Simulation summary

| crystal | space group | system | method | result | experiment |
|---|---|---|---|---|---|
| CsPbI3 | Pm-3m | - | GGA-PBEsol | ρ 4.935 g/cm3; ⟨dNN⟩ 3.377 Å; cell parameter a 6.236 Å; average distance from the Cs site to its 12 nearest neighbors 4.410 Å | a = 6.289 Å (cubic perovskite) |
| PbZnS2 | P3m1 | - | r²SCAN | ρ 5.335 g/cm3; ⟨dNN⟩ 2.461 Å; cell parameter a 3.898 Å; average distance from the Zn site to its 4 nearest neighbors 2.366 Å | - |
| Cu2CdMnCl6 | R3 | - | GGA-PBEsol | ρ 3.833 g/cm3; ⟨dNN⟩ 2.292 Å; cell parameter a 6.426 Å; first-shell ⟨d⟩ at the Cu site 2.557 Å | - |
| BeS2 | Cccm | - | GGA-PBEsol | ρ 1.963 g/cm3; ⟨dNN⟩ 2.081 Å; cell parameter a 5.380 Å; lattice parameter b 7.487 Å; c-axis length 6.143 Å; average distance from the Be site to its 8 nearest neighbors 2.717 Å | - |
| SnTi3CGe3 | Cm | - | r²SCAN | ρ 6.133 g/cm3; ⟨dNN⟩ 2.272 Å; cell parameter a 5.546 Å; lattice parameter b 10.61 Å; c-axis length 5.230 Å; β angle of the conventional unit cell 119.9 degrees | - |
| ZnGeN2 | P-6m2 | - | PBE+D3(BJ) | ρ 5.331 g/cm3; ⟨dNN⟩ 1.882 Å; cell parameter a 3.259 Å; c-axis length 5.622 Å; average distance from the Ge site to its 3 nearest neighbors 1.882 Å | - |
| AgCo | P3m1 | - | GGA-PBEsol | ρ 10.14 g/cm3; ⟨dNN⟩ 2.522 Å; cell parameter a 2.679 Å; c-axis length 8.793 Å; average distance from the Co site to its 12 nearest neighbors 2.614 Å | - |
| rock-salt PbTe | Fm-3m | - | GGA-PBEsol | ρ 8.366 g/cm3; ⟨dNN⟩ 3.215 Å; cell parameter a 6.430 Å; average distance from the Te site to its 6 nearest neighbors 3.215 Å | density 8.22 g/cm³ (rock-salt), a = 6.454 Å (300 K) |
| AuAg2Cl3 | Cmcm | - | GGA-PBEsol | ρ 6.763 g/cm3; ⟨dNN⟩ 2.570 Å; cell parameter a 4.130 Å; lattice parameter b 21.24 Å; c-axis length 5.811 Å; average distance from the Ag site to its 5 nearest neighbors 2.731 Å | - |
| wurtzite MgSe | P63mc | - | GGA-PBEsol | ρ 3.280 g/cm3; ⟨dNN⟩ 2.569 Å; cell parameter a 4.220 Å; c-axis length 6.781 Å; average distance from the Mg site to its 4 nearest neighbors 2.571 Å | a = 4.145, c = 6.723 Å (hexagonal); MgSe (phase not stated): density 4.21 g/cm³ |
| ScSbSTe2 | R3m | - | PBE+D3(BJ) | ρ 5.726 g/cm3; ⟨dNN⟩ 2.803 Å; cell parameter a 3.990 Å; c-axis length 28.65 Å; average distance from the Sc site to its 6 nearest neighbors 2.767 Å | - |
| GaAlB2N4 | P1 | P1 configuration, 58% heteroatomic pairs | GGA-PBEsol | ρ 4.069 g/cm3; ⟨dNN⟩ 1.585 Å; cell parameter a 5.468 Å; lattice parameter b 5.575 Å; c-axis length 5.851 Å | - |